MS2 run on MgSc2GeO6 (R3, no. 146), neutral magnesium on the scandium site (Mg_Sc) (site 1 of 2), 40-atom supercell, referenced to the pure elements (remark: doubtful: it includes the strain energy of another functional's geometry) finished: defect formation enthalpy ΔH_f = 4.8 eV